{"formula": "V12CoAl3", "sg": "Pmmm, No. 47", "xc": "r²SCAN", "net magnetic moment μ [μB/atom]": 0.0}
{"formula": "RbCeCdS3", "sg": "Cmcm, No. 63", "xc": "r2SCAN+rVV10", "net magnetic moment μ [μB/atom]": 0.0}
{"formula": "MgAlF6", "sg": "Fm-3m, No. 225", "xc": "r²SCAN", "net magnetic moment μ [μB/atom]": 0.1}
{"formula": "LiNpI6", "sg": "P-31m, No. 162", "xc": "r2SCAN+rVV10", "net magnetic moment μ [μB/atom]": 0.0}
{"formula": "La2Y3Ni2", "sg": "C2/m, No. 12", "xc": "r²SCAN", "net magnetic moment μ [μB/atom]": 0.1}
{"formula": "MnAlCl5", "sg": "C2/c, No. 15", "xc": "r2SCAN+U+rVV10", "net magnetic moment μ [μB/atom]": 0.0}
{"formula": "FeCoSi", "sg": "P-62m, No. 189", "xc": "r²SCAN", "net magnetic moment μ [μB/atom]": 1.0}
{"formula": "Ra3Gd2MoO9", "sg": "P-3m1, No. 164", "xc": "r²SCAN", "net magnetic moment μ [μB/atom]": 0.9}
{"formula": "Y2CoSi3", "sg": "Fmmm, No. 69", "xc": "r²SCAN", "net magnetic moment μ [μB/atom]": 0.0}
{"formula": "Mn3GeS7", "sg": "P1", "xc": "r2SCAN+rVV10", "net magnetic moment μ [μB/atom]": 0.0}
{"formula": "CoPd12Pt3", "sg": "P4/mmm, No. 123", "xc": "r²SCAN", "net magnetic moment μ [μB/atom]": 0.5}
{"formula": "Zn2GaCr3Te8", "sg": "R-3m, No. 166", "xc": "r2SCAN+rVV10", "net magnetic moment μ [μB/atom]": 0.0}
{"formula": "SrCrPu2N4", "sg": "Cmcm, No. 63", "xc": "r²SCAN", "net magnetic moment μ [μB/atom]": 1.5}
{"formula": "lithium rhodate(IV) (Li2RhO3)", "sg": "Fddd, No. 70", "xc": "r²SCAN", "net magnetic moment μ [μB/atom]": 0.2}
{"formula": "NaZn3(CO3)4", "sg": "R32, No. 155", "xc": "r²SCAN", "net magnetic moment μ [μB/atom]": 0.1}
{"formula": "Sc6Cu2Sn", "sg": "Immm, No. 71", "xc": "r²SCAN", "net magnetic moment μ [μB/atom]": 0.0}
{"formula": "KCoIrS3", "sg": "P21/m", "xc": "r²SCAN", "net magnetic moment μ [μB/atom]": 0.0}
{"formula": "double perovskite La2CuIrO6", "sg": "P-1, No. 2", "xc": "r²SCAN", "net magnetic moment μ [μB/atom]": 0.2}
{"formula": "Sr2GdNbO6", "sg": "P21/c, No. 14", "xc": "r²SCAN", "net magnetic moment μ [μB/atom]": 0.7}
{"formula": "Sr4CoTiO8", "sg": "Cmmm, No. 65", "xc": "r2SCAN+U", "net magnetic moment μ [μB/atom]": 0.0}
{"formula": "Ba2GaTiS5", "sg": "Cmc21, No. 36", "xc": "r2SCAN+rVV10", "net magnetic moment μ [μB/atom]": 0.0}
{"formula": "Hf3FeRh2", "sg": "P4/mmm", "xc": "r²SCAN", "net magnetic moment μ [μB/atom]": 0.2}
{"formula": "NpSn2F8", "sg": "C2/m, No. 12", "xc": "r2SCAN+rVV10", "net magnetic moment μ [μB/atom]": 0.3}
{"formula": "CeGaTe2", "sg": "P21/m", "xc": "r2SCAN+rVV10", "net magnetic moment μ [μB/atom]": 0.0}